With DFT-HSE06, we obtain for antisite nitrogen on the gallium sublattice in wurtzite gallium mononitride (charge -1, spin 1/2, about Cs symmetry, nucleus: N with 3 Ga at 1.85 to 1.86 Å, 2.65 Å from the atom with the most spin) a principal ¹⁴N hyperfine value (smallest in size) of 10.6 MHz, a principal ¹⁴N hyperfine value (middle in size) of 10.6 MHz, a principal ¹⁴N hyperfine value (largest in size) of 19.1 MHz and a core-polarization part of the isotropic ¹⁴N hyperfine coupling of -2.55 MHz. With DFT-HSE06, we obtain for interstitial aluminum in 2H-aluminium nitride (charge +2, spin 1/2, about C3v symmetry, nucleus: N with 4 Al at 1.88 to 1.90 Å, 2.71 Å from the atom with the most spin, mean of 3 alike) (remark: this charge is never the stable one) a principal ¹⁴N hyperfine value (smallest in size) of 27.7 MHz, a principal ¹⁴N hyperfine value (middle in size) of 27.8 MHz, a principal ¹⁴N hyperfine value (largest in size) of 39.0 MHz and a core-polarization part of the isotropic ¹⁴N hyperfine coupling of -3.13 MHz. Calculations on Y on Si's site in β-Si3N4 in P63/m (charge +1, spin 1, about Cs symmetry, nucleus: N with 2 Si at 1.78 Å, with the most spin) with DFT-HSE06 yield a principal ¹⁴N hyperfine value (smallest in size) of -2.37 MHz, a principal ¹⁴N hyperfine value (middle in size) of 54.6 MHz, a principal ¹⁴N hyperfine value (largest in size) of 55.0 MHz and a core-polarization part of the isotropic ¹⁴N hyperfine coupling of -37.8 MHz.